Simulation summary

DD-PBE0 on HSE06 geometries run on diamond cubic Si, gold in an interstitial position, charge 0, spin 1/2, about Td symmetry, nucleus: Si with 4 Si at 2.34 to 2.44 Å and 1 Au at 2.49 Å, 2.49 Å from the atom with the most spin, mean of 4 alike (remark: this charge is never the stable one; probably depends on the cell's size) finished: integrated spin magnetization in the atom's Voronoi volume = 0.022 electrons